Calculated properties

Calculations on the complex formed by a Zn dopant on an Al site and a Zn dopant on an Al site in aluminum nitride (AlN) (charge 0, spin 1, about Cs symmetry, nucleus: Zn with 4 N at 1.97 to 2.20 Å, part of the defect, 2.2 Å from the atom with the most spin) with PBEsol on HSE06 geometries (remark: not a gapped ground state in this method; sensitive to the k-mesh; the isotropic part lacks core polarization) yield an isotropic ⁶⁷Zn hyperfine coupling a of -11.5 MHz and an axial ⁶⁷Zn hyperfine coupling b (A∥ = a + 2b) of 2.40 MHz.
With DD-PBE0 on HSE06 geometries, we obtain for the complex formed by a Cu dopant on a Zn site and a Mg dopant on a Zn site in zinc oxide (ZnO) (charge 0, spin 1/2, about C1 symmetry, nucleus: Zn with 4 O at 1.96 to 1.99 Å, 3.17 Å from the atom with the most spin) (remark: the isotropic part lacks core polarization) an isotropic ⁶⁷Zn hyperfine coupling a of -2.01 MHz and an axial ⁶⁷Zn hyperfine coupling b (A∥ = a + 2b) of -0.21 MHz.